Calculated properties

| compound | symmetry | theory | ħω_p [eV] | rms band velocity at the Fermi level [×10⁵ m/s] | product of resistivity and mean free path [×10⁻¹⁶ Ω m²] | min. plasma freq. [eV] | maximum plasma frequency [eV] | ρλ along the most favorable axis [×10⁻¹⁶ Ω m²] |
|---|---|---|---|---|---|---|---|---|
| ScPt5B | P4/mmm | r2SCAN | 5.25 | 5.85 | 11.5 | 5.09 | 5.33 | 10.9 |
| rhombohedral NiPd4Se8 | R-3m | r2SCAN | 1.79 | 3.35 | 58.8 | 1.63 | 1.86 | 56.0 |